Computed values

melt-quenched amorphous InGaZnO4 (quench rate 3 K/ps), Ga atom (bonded to 5 O at 1.80 to 2.19 Å), defect-free quenched configuration #7
functional: LAK on r2SCAN geometries
remark: such values missed their lab check; a learned potential made the glass
quadrupole interaction constant C_Q of the ⁷¹Ga nucleus: 20.1 MHz